{"formula": "gas-phase dissociative ionization e⁻ + SnMeBr3 → SnMeBr2⁺ + Br + 2 e⁻", "xc": "ωB97M-V//ωB97X-D3(BJ)", "remark": "not checked against measurements", "thermochemical threshold energy at 0 K [eV]": 10.71}